{"compound": "HfN/HfO₂ (2.6 nm)/SiO₂ (0.5 nm) with 2 C and 1 N in the oxygen plane and 1 C and 3 vacant site(s) in the second plane", "method": "VASP (PBE)", "threshold voltage (Vt) [V]": -0.0764, "log₁₀ of the gate current density Jg [A/cm²]": -4.51, "effective work function [eV]": 4.13}
{"compound": "TiC on 2.8 nm HfO2 and 0.6 nm SiO2, cap plane with 2 Ta, oxygen plane with 3 vacant, contact plane with 4 vacant", "method": "VASP (PBE)", "threshold voltage (Vt) [V]": 0.583, "log₁₀ of the gate current density Jg [A/cm²]": -9.73, "channel sheet density Ns [10¹²/cm²]": 1.44, "effective work function [eV]": 4.80}
{"compound": "TiN/2.57 nm HfO₂/0.4 nm SiO₂ (cap plane: 2 Al + 1 Zr, O-plane vacancies: 3, contact-plane vacancies: 4)", "method": "drift-diffusion with the PBEsol/HSE06 barrier", "threshold voltage (Vt) [V]": 0.999, "channel sheet density Ns [10¹²/cm²]": 9.57e-06}
{"compound": "ZrN on 2.3 nm HfO2 and 0.7 nm SiO2, cap plane with 2 Al and 1 Ti, oxygen plane with 3 vacant, contact plane with 4 vacant, second plane with 2 O", "method": "VASP (PBE)", "threshold voltage (Vt) [V]": 1.00, "channel sheet density Ns [10¹²/cm²]": 5.57e-06, "effective work function [eV]": 5.21}